Computed values

Within r2SCAN+rVV10, MgAl2SiSb4 (space group I-4, #82) is found to have a formation energy of -0.14 eV per atom.
Within r2SCAN+U, Cu3HfTa3O11 (space group C2/c) is found to have a formation energy of -2.63 eV per atom.
Within DFT-r2SCAN, CsPaO3 (space group Pm-3m, #221) is found to have a formation energy of -3.30 eV per atom.
Cs6Pb5InBr18 (space group P1, #1) was studied in r2SCAN+rVV10, where its formation energy equals -1.45 eV per atom.